Q: What does r2SCAN give for Al5ScN6 in P-4m2 (-0.8% (110) biaxial strain)?
A: The strain normal to the (110) plane is 0.889 %.

Q: What does r2SCAN give for IrMo2Si3 in P4/mmm (+3% (110) biaxial strain)?
A: The strain normal to the (110) plane is -3.296 %.

Q: What does r2SCAN give for AgAcOSe in P4/nmm (+1% (110) biaxial strain)?
A: The strain normal to the (110) plane is -0.729 %.

Task: estimate the r2SCAN result for BaAg2Si2 in I4/mmm (-2% biaxial strain in the (110) plane).
Answer: strain normal to the (110) plane 1.843 %

Q: What does r2SCAN give for CsPbBr3 (cesium lead bromide) in I4/mcm (+0.8% (110) biaxial strain)?
A: The strain normal to the (110) plane is -0.458 %.

Q: What does PBEsol give for HgRb2O2 in I4/mmm (-2% (110) biaxial strain)?
A: The strain normal to the (110) plane is 1.324 %.

Q: What does r2SCAN give for rutile-type iridium oxide (-2.4% (110) biaxial strain)?
A: The strain normal to the (110) plane is 1.404 %.

Q: What does r2SCAN give for Si7C in P-4m2 (-2.4% (110) biaxial strain)?
A: The strain normal to the (110) plane is 1.727 %.

Q: What does r2SCAN give for Al3PSb2 in I-4m2 (+0.5% biaxial strain in the (110) plane)?
A: The strain normal to the (110) plane is -0.473 %.

Q: What does r2SCAN give for SnNi3 in I4/mmm (-3% (110) biaxial strain)?
A: The strain normal to the (110) plane is 3.958 %.

Q: What does r2SCAN give for ordered In0.75Ga0.25As in P-4m2 (+0.75% (110) biaxial strain)?
A: The strain normal to the (110) plane is -0.783 %.

Q: What does r2SCAN give for Zn2LaMg2 in I4/mmm (-1% (110) biaxial strain)?
A: The strain normal to the (110) plane is 0.782 %.

Task: estimate the r2SCAN result for Zr2Si2TeSe in P4mm (-2% biaxial strain in the (110) plane).
Answer: strain normal to the (110) plane 0.604 %

Task: estimate the HSE06 result for chalcopyrite CdGeP2 in I-42d (-2% biaxial strain in the (110) plane).
Answer: strain normal to the (110) plane 1.462 %

Task: estimate the r2SCAN result for GaFe7 in I4/mmm (-1.5% (110) biaxial strain).
Answer: strain normal to the (110) plane 2.277 %

Task: estimate the r2SCAN result for CuNaC2 in P4/mmm (-1% (110) biaxial strain).
Answer: strain normal to the (110) plane 0.364 %

Task: estimate the r2SCAN result for Zr3GeO8 in I-42m (+1% (110) biaxial strain).
Answer: strain normal to the (110) plane -0.783 %

Q: What does HSE06 give for Al2GeS in I-42d (-1% (110) biaxial strain)?
A: The strain normal to the (110) plane is 0.600 %.

Q: What does HSE06 give for Pb4SeTe3 in P4/mmm (-1.5% biaxial strain in the (110) plane)?
A: The strain normal to the (110) plane is 0.184 %.

Task: estimate the r2SCAN result for NbSiAs in P4/nmm (-2% (110) biaxial strain).
Answer: strain normal to the (110) plane 0.802 %

Task: estimate the r2SCAN result for AgInTe2 (silver indium telluride) in I-42m (+0.5% (110) biaxial strain).
Answer: strain normal to the (110) plane -0.069 %

Task: estimate the PBEsol result for LaNiPdAs2 in I-4m2 (+0.5% biaxial strain in the (110) plane).
Answer: strain normal to the (110) plane -0.539 %

Task: estimate the r2SCAN result for AlCoMn2 in F-43m (+1.5% (110) biaxial strain).
Answer: strain normal to the (110) plane -1.063 %

Q: What does r2SCAN give for SrAl2S4 (strontium thioaluminate) in I422 (-1.6% (110) biaxial strain)?
A: The strain normal to the (110) plane is 1.141 %.

Task: estimate the r2SCAN result for MgS in P42/mnm (-2% biaxial strain in the (110) plane).
Answer: strain normal to the (110) plane 2.029 %

Q: What does r2SCAN give for RbCsGeBr4 in I4mm (-1% (110) biaxial strain)?
A: The strain normal to the (110) plane is 0.827 %.

Task: estimate the r2SCAN result for tetragonal rutile tin dioxide (-3% (110) biaxial strain).
Answer: strain normal to the (110) plane 1.209 %

Task: estimate the r2SCAN result for VIr2Rh in P4/mmm (+2% biaxial strain in the (110) plane).
Answer: strain normal to the (110) plane -0.967 %

Task: estimate the r2SCAN result for chalcopyrite zinc germanium phosphide in I-42d (-0.5% (110) biaxial strain).
Answer: strain normal to the (110) plane 0.263 %

Task: estimate the r2SCAN result for Li2O (lithium oxide) in P42/mnm (-1.2% (110) biaxial strain).
Answer: strain normal to the (110) plane 0.309 %

Q: What does r2SCAN give for AlNi2AgO4 in I-42m (+1.2% (110) biaxial strain)?
A: The strain normal to the (110) plane is -2.176 %.

Task: estimate the r2SCAN result for MgGeN2 (magnesium germanium nitride) in I-42d (-1.2% (110) biaxial strain).
Answer: strain normal to the (110) plane 0.910 %